Simulation summary

Formula & Symmetry & Method & Remark & ΔE_mix vs. Pm-3m YAl and Pm-3m ScAl [meV atom⁻¹] \\
\hline
Y3ScAl4 & Im-3m & HSE03 & doubtful: it includes the strain energy of another functional's geometry & 24.87 \\